First-principles data

compound; symmetry; functional; remark; result
K3Pu2SbTe6; C2/m; r²SCAN+rVV10; -; formation energy -1.17 eV per atom
Pd7ScAs2; I4/mmm; r²SCAN; -; "unscreened Drude ħω_p 4.02 eV; minimum unscreened ħω_p over polarizations 3.89 eV; −ε_1/ε_2 at 633 nm 0.02; solar absorptance of an opaque sample 44 %; VLT (10 nm film) 21 %; width of the hyperbolic frequency range 0.00 eV"
OsBaCl6; R-3m; r²SCAN+rVV10; -; "shortest Os–Cl bond length 2.33 Å; shortest Ba–Cl bond length 3.29 Å"
InRhEr4; F-43m; r²SCAN; metallic, and in good metals electrons carry most of the heat; "B/G ratio 1.95; longitudinal sound velocity 3.48 km s⁻¹; shear-wave speed c_s 1.92 km s⁻¹; average elastic wave velocity v_m 2.14 km s⁻¹; Debye temperature 217 K; minimum phonon thermal conductivity 0.47 W/(m·K)"
WSr2O5; Pnma; r²SCAN; -; conduction-band effective mass 1.50 m_0
CuPtY; P-6m2; r²SCAN; -; volume 19.2 Å^3/atom
AmCo2Sr3O8; P1; r²SCAN+U; -; site-resolved magnetic moment (Am) 4.66 μB
LiRhC2O6; R-3; HSE; -; computed band gap 3.93 eV